DFT results

r2SCAN run on Ba5ZnIn4 [P4/mmm] finished: electron occupation of the 5p subshell per barium atom = 6.0, occupied Ba 5p band centre relative to EF = -14.06 eV, electron occupation of the 3d subshell per zinc atom = 10, occupied Zn 3d band centre relative to EF = -7.24 eV, electron occupation of the 5s subshell per indium atom = 1.7, occupied In 5s band centre relative to EF = -4.99 eV
r2SCAN run on Sc3Pt2Ga4 [C2/m] finished: electron occupation of the 3d subshell per scandium atom = 1.8, occupied Sc 3d band centre relative to EF = -2.28 eV, electron occupation of the 5d subshell per platinum atom = 8.9, occupied Pt 5d band centre relative to EF = -3.84 eV, electron occupation of the 4s subshell per gallium atom = 1.1, occupied Ga 4s band centre relative to EF = -6.97 eV
r2SCAN run on AgAlF6Sr [P-31c, #163] finished: electron occupation of the 4d subshell per silver atom = 10, occupied Ag 4d band center relative to the valence band maximum = -0.62 eV, electron occupation of the 3p subshell per aluminum atom = 0.5, occupied Al 3p band center relative to the valence band maximum = -5.27 eV, electron occupation of the 2p subshell per fluorine atom = 5.7, occupied F 2p band center relative to the valence band maximum = -3.99 eV
r2SCAN run on La2W2N5 [P4/mmm] finished: electron occupation of the 5d subshell per lanthanum atom = 1.4, occupied La 5d band centre relative to EF = -3.92 eV, electron occupation of the 4f subshell per lanthanum atom = 0.3, occupied La 4f band centre relative to EF = -2.57 eV, electron occupation of the 5d subshell per tungsten atom = 3.7, occupied W 5d band centre relative to EF = -4.54 eV
r2SCAN run on EuIn4Pd [Cmcm, #63] finished: electron occupation of the 5s subshell per indium atom = 1.1, occupied In 5s band centre relative to EF = -5.53 eV, electron occupation of the 5p subshell per indium atom = 1.9, occupied In 5p band centre relative to EF = -2.96 eV
r2SCAN+U run on BiCu2LiO4 [P4/nmm, #129] finished: electron occupation of the 6s subshell per bismuth atom = 1.6, occupied Bi 6s band center relative to the valence band maximum = -8.90 eV, electron occupation of the 6p subshell per bismuth atom = 1.6, occupied Bi 6p band center relative to the valence band maximum = -3.57 eV, electron occupation of the 3d subshell per copper atom = 9.2, occupied Cu 3d band center relative to the valence band maximum = -3.87 eV
r2SCAN+rVV10 run on CaRb2Te4Th [P2/m, #10] finished: electron occupation of the 4p subshell per rubidium atom = 6.0, occupied Rb 4p band center relative to the valence band maximum = -10.84 eV, electron occupation of the 6d subshell per thorium atom = 2.3, electron occupation of the 5f subshell per thorium atom = 0.6, occupied Th 5f band center relative to the valence band maximum = -0.82 eV, electron occupation of the 5s subshell per tellurium atom = 1.8
r2SCAN run on Co3NiSi4 [R3, #146] finished: electron occupation of the 3d subshell per cobalt atom = 8.1, occupied Co 3d band centre relative to EF = -2.61 eV, electron occupation of the 3d subshell per nickel atom = 8.9, occupied Ni 3d band centre relative to EF = -3.31 eV, electron occupation of the 3p subshell per silicon atom = 2.9, occupied Si 3p band centre relative to EF = -5.88 eV
r2SCAN+U run on SrNi2TeO6 [R3] finished: electron occupation of the 3d subshell per nickel atom = 8.2, occupied Ni 3d band center relative to the valence band maximum = -2.70 eV, electron occupation of the 5s subshell per tellurium atom = 0.7, occupied Te 5s band center relative to the valence band maximum = -9.76 eV, electron occupation of the 5p subshell per tellurium atom = 1.2, occupied Te 5p band center relative to the valence band maximum = -5.65 eV
r2SCAN+rVV10 run on La2S2Te [P-3m1, #164] finished: electron occupation of the 5d subshell per lanthanum atom = 1.8, electron occupation of the 4f subshell per lanthanum atom = 0.2, occupied La 4f band center relative to the valence band maximum = -1.36 eV, electron occupation of the 5s subshell per tellurium atom = 1.7, occupied Te 5s band center relative to the valence band maximum = -9.78 eV, electron occupation of the 5p subshell per tellurium atom = 4.7
r2SCAN+rVV10 run on Br6HgPtRb2 [Fm-3m, #225] finished: electron occupation of the 4p subshell per rubidium atom = 6.0, occupied Rb 4p band centre relative to EF = -11.29 eV, electron occupation of the 5d subshell per mercury atom = 9.9, occupied Hg 5d band centre relative to EF = -6.90 eV, electron occupation of the 5d subshell per platinum atom = 8.5, occupied Pt 5d band centre relative to EF = -3.86 eV
r2SCAN+U run on F6PbU [Cmme, #67] finished: electron occupation of the 5f subshell per uranium atom = 2.6, occupied U 5f band center relative to the valence band maximum = -1.14 eV, electron occupation of the 2p subshell per fluorine atom = 5.5, occupied F 2p band center relative to the valence band maximum = -4.78 eV
r2SCAN+U run on K4Np3O12Y [C2/m, #12] finished: electron occupation of the 5f subshell per neptunium atom = 3.6, occupied Np 5f band center relative to the valence band maximum = -2.09 eV, electron occupation of the 2p subshell per oxygen atom = 4.7, occupied O 2p band center relative to the valence band maximum = -2.85 eV
r2SCAN run on La2W3O12 [C2/c] finished: electron occupation of the 2p subshell per oxygen atom = 4.8, occupied O 2p band center relative to the valence band maximum = -1.97 eV
r2SCAN+U run on rutile MoO2 finished: electron occupation of the 4d subshell per molybdenum atom = 3.7, occupied Mo 4d band centre relative to EF = -4.05 eV, electron occupation of the 2p subshell per oxygen atom = 4.9, occupied O 2p band centre relative to EF = -4.62 eV
r2SCAN run on AlCa2Cu4Zn3 [P-4m2, #115] finished: electron occupation of the 3d subshell per copper atom = 9.8, occupied Cu 3d band centre relative to EF = -3.19 eV, electron occupation of the 3d subshell per zinc atom = 10, occupied Zn 3d band centre relative to EF = -7.44 eV, electron occupation of the 3p subshell per aluminum atom = 3.1, occupied Al 3p band centre relative to EF = -2.78 eV
r2SCAN run on CrLi2Se4Ti [P2/m, #10] finished: electron occupation of the 3d subshell per chromium atom = 4.7, occupied Cr 3d band centre relative to EF = -2.84 eV, electron occupation of the 3d subshell per titanium atom = 2.7, occupied Ti 3d band centre relative to EF = -2.63 eV, electron occupation of the 4p subshell per selenium atom = 4.9, occupied Se 4p band centre relative to EF = -3.58 eV
r2SCAN run on CeCsF5 [Immm, #71] finished: electron occupation of the 2p subshell per fluorine atom = 5.5, occupied F 2p band center relative to the valence band maximum = -1.11 eV
r2SCAN run on Dy2Ge5Ir3 [Ibam, #72] finished: electron occupation of the 5d subshell per dysprosium atom = 2.2, occupied Dy 5d band centre relative to EF = -2.98 eV, electron occupation of the 5d subshell per iridium atom = 8.1, occupied Ir 5d band centre relative to EF = -3.38 eV, electron occupation of the 4s subshell per germanium atom = 1.4, occupied Ge 4s band centre relative to EF = -9.42 eV
r2SCAN run on P2TaTi [P-3m1, #164] finished: electron occupation of the 3d subshell per titanium atom = 3.0, occupied Ti 3d band centre relative to EF = -2.30 eV, electron occupation of the 5d subshell per tantalum atom = 4.1, occupied Ta 5d band centre relative to EF = -3.23 eV, electron occupation of the 3p subshell per phosphorus atom = 3.7, occupied P 3p band centre relative to EF = -4.03 eV
r2SCAN+U run on F5SnW [C2/c, #15] finished: electron occupation of the 5s subshell per tin atom = 1.8, occupied Sn 5s band center relative to the valence band maximum = -4.00 eV, electron occupation of the 5p subshell per tin atom = 0.8, occupied Sn 5p band center relative to the valence band maximum = -4.92 eV, electron occupation of the 5d subshell per tungsten atom = 3.8, occupied W 5d band center relative to the valence band maximum = -2.41 eV
r2SCAN+rVV10 run on C12H19Cl3N2O [P1, #1] finished: electron occupation of the 2p subshell per carbon atom = 2.8, occupied C 2p band center relative to the valence band maximum = -5.25 eV, electron occupation of the 1s subshell per hydrogen atom = 0.6, occupied H 1s band center relative to the valence band maximum = -5.68 eV, electron occupation of the 2p subshell per oxygen atom = 4.8, occupied O 2p band center relative to the valence band maximum = -4.10 eV
r2SCAN run on Cu4IrZr5 [P4/mmm, #123] finished: electron occupation of the 4d subshell per zirconium atom = 3.2, occupied Zr 4d band centre relative to EF = -2.25 eV, electron occupation of the 5d subshell per iridium atom = 8.0, occupied Ir 5d band centre relative to EF = -3.43 eV, electron occupation of the 3d subshell per copper atom = 9.6, occupied Cu 3d band centre relative to EF = -3.35 eV
r2SCAN run on Mg7Zn [I4/mmm] finished: electron occupation of the 3d subshell per zinc atom = 10, occupied Zn 3d band centre relative to EF = -7.40 eV
r2SCAN+rVV10 run on C19H15BiO4S [P-1, #2] finished: electron occupation of the 1s subshell per hydrogen atom = 0.7, occupied H 1s band center relative to the valence band maximum = -6.15 eV, electron occupation of the 2p subshell per carbon atom = 2.8, occupied C 2p band center relative to the valence band maximum = -5.11 eV, electron occupation of the 6s subshell per bismuth atom = 1.8, occupied Bi 6s band center relative to the valence band maximum = -9.33 eV
r2SCAN+rVV10 run on Bi2Rh [Pnnm, #58] finished: electron occupation of the 4d subshell per rhodium atom = 8.5, occupied Rh 4d band centre relative to EF = -2.49 eV, electron occupation of the 6s subshell per bismuth atom = 1.8, occupied Bi 6s band centre relative to EF = -11.02 eV, electron occupation of the 6p subshell per bismuth atom = 3.1, occupied Bi 6p band centre relative to EF = -2.96 eV
r2SCAN run on KLiMoO4 [Cc] finished: electron occupation of the 3p subshell per potassium atom = 6.0, occupied K 3p band center relative to the valence band maximum = -10.77 eV, electron occupation of the 4d subshell per molybdenum atom = 3.4, occupied Mo 4d band center relative to the valence band maximum = -3.06 eV, electron occupation of the 2p subshell per oxygen atom = 4.9, occupied O 2p band center relative to the valence band maximum = -1.34 eV
r2SCAN run on MgZr6N [P-1] finished: electron occupation of the 4d subshell per zirconium atom = 3.0, occupied Zr 4d band centre relative to EF = -1.37 eV, electron occupation of the 2p subshell per nitrogen atom = 4.0, occupied N 2p band centre relative to EF = -4.97 eV
r2SCAN run on O6Pt3Zn [Cmmm, #65] finished: electron occupation of the 3d subshell per zinc atom = 10, occupied Zn 3d band center relative to the valence band maximum = -6.21 eV, electron occupation of the 5d subshell per platinum atom = 7.9, occupied Pt 5d band center relative to the valence band maximum = -4.24 eV, electron occupation of the 2p subshell per oxygen atom = 4.9, occupied O 2p band center relative to the valence band maximum = -5.53 eV
r2SCAN run on Y2ScIn3 [P4/mmm] finished: electron occupation of the 4d subshell per yttrium atom = 2.2, occupied Y 4d band centre relative to EF = -2.03 eV, electron occupation of the 3d subshell per scandium atom = 1.9, occupied Sc 3d band centre relative to EF = -1.72 eV, electron occupation of the 5s subshell per indium atom = 1.2, occupied In 5s band centre relative to EF = -6.03 eV
r2SCAN run on La7RuPt4 [Cm] finished: electron occupation of the 5d subshell per platinum atom = 8.9, occupied Pt 5d band centre relative to EF = -3.61 eV
r2SCAN run on AuCsN12 [C2/c, #15] finished: electron occupation of the 5p subshell per cesium atom = 6.0, occupied Cs 5p band center relative to the valence band maximum = -6.38 eV, electron occupation of the 5d subshell per gold atom = 9.1, occupied Au 5d band center relative to the valence band maximum = -3.96 eV, electron occupation of the 2p subshell per nitrogen atom = 3.2, occupied N 2p band center relative to the valence band maximum = -4.66 eV